First-principles data

RPBE on rescaled r2SCAN geometries predicts that a free-standing 0.76 nm diameter [100] nanowire of TaC (Fm-3m) (18 atoms per repeat, as Ta9C9) (remark: not checked against measurements) has a per-atom excess energy E_exc vs. bulk (0 K) of 0.688 eV/atom and an effective surface energy γ_eff at 0 K (excess energy per nominal area) of 1.84 J/m2.
r2SCAN meta-GGA predicts that a free-standing (011̄2) slab, 0.42 nm thick, of Pt₂Al₃ (No. 164) (6 atomic layers) (remark: not checked against measurements) has a per-atom excess energy E_exc vs. bulk (0 K) of 0.752 eV/atom and an effective surface energy γ_eff at 0 K (excess energy per nominal area) of 1.60 J/m2.